First-principles data

GGA-PBE run on orthorhombic AuScSn2O6 (space group Pmm2, No. 25), at 5 GPa finished: mean electron mass = 0.30 m_e
GGA-PBE run on rhombohedral Rh2O3 (rhodium(III) oxide) (space group R-3c, No. 167), +0.8% biaxial strain in the (0001) plane finished: mean electron mass = 2.36 m_e
GGA-PBEsol run on Ga5P3As2 (space group Cm) (remark: doubtful) finished: mean electron mass = 0.08 m_e
GGA-PBEsol run on TlGeI3 (space group R3m) finished: mean electron mass = 0.16 m_e
LDA run on tetragonal SnZnO2 (space group P4mm, No. 99) finished: mean electron mass = 0.46 m_e
GGA-PBEsol run on BiAlO3 (space group Cm) finished: mean electron mass = 0.43 m_e
PBE+D3(BJ) run on monoclinic TiPtS4 (space group P2/m, No. 10) (remark: doubtful: the gap is so narrow that the bands may be inverted) finished: mean electron mass = 0.41 m_e
PBEsol+U run on TiSiO4 (space group Cmmm) finished: mean electron mass = 0.91 m_e
r²SCAN run on hexagonal NaNbSe2 (space group P6_3/mmc, No. 194), -2.4% biaxial strain in the (0001) plane finished: mean electron mass = 0.48 m_e
WC run on K2MgHfO4 (space group C2/m), +2% uniaxial strain along [001] finished: mean electron mass = 0.78 m_e
LDA run on VReSe4, sheet, on the lattice of VReS4 finished: mean electron mass = 0.50 m_e
PBE+D3 run on Al3AsSb2 (space group P3m1), -3% biaxial strain in the (10-10) plane, other dimensions held finished: mean electron mass = 0.13 m_e
GGA-PBE run on orthorhombic NaTa3O8 (space group Pmmn, No. 59), +2.4% uniaxial strain along [010] finished: mean electron mass = 1.06 m_e
r²SCAN run on monoclinic La3YO6 (space group Pm, No. 6), -1.5% biaxial strain in the (001) plane, other dimensions held finished: mean electron mass = 1.26 m_e
GGA-PBEsol run on Pb2YNbO6 (space group Fm-3m) finished: mean electron mass = 0.27 m_e
rSCAN run on orthorhombic InGaAlP3 (space group Imm2, No. 44) finished: mean electron mass = 0.17 m_e
LDA run on triclinic TiGeSi2N4O2 (space group P1, No. 1), +2% uniaxial strain along [010], other dimensions held (remark: doubtful) finished: mean electron mass = 1.39 m_e
LDA run on orthorhombic HfGe2SiO8 (space group Pmmm, No. 47), +1.5% uniaxial strain along [001], other dimensions held finished: mean electron mass = 0.33 m_e
PBE+D3(BJ) run on monoclinic Mg7ZnO8 (space group P2/m, No. 10), at 4.5 GPa finished: mean electron mass = 0.34 m_e
GFN1-xTB (tight binding) run on rhombohedral HfGeSi4N8 (space group R3m, No. 160), -3% biaxial strain in the (10-10) plane, other dimensions held (remark: doubtful) finished: mean electron mass = 3.03 m_e
GGA-PBE run on monoclinic HfZrSn2S8 (space group C2/m, No. 12), +1% uniaxial strain along [010], other dimensions held (remark: doubtful: the gap is so narrow that the bands may be inverted) finished: mean electron mass = 0.18 m_e
RPBE run on tetragonal BaAl2TiO6 (space group I-42m, No. 121) finished: mean electron mass = 1.65 m_e
GGA-PBEsol run on tetragonal Sr2ScNbO6 (space group P4/mmm, No. 123) (remark: doubtful) finished: mean electron mass = 0.42 m_e
GGA-PBE run on monoclinic GaAl2BP4 (space group Pm, No. 6) finished: mean electron mass = 0.33 m_e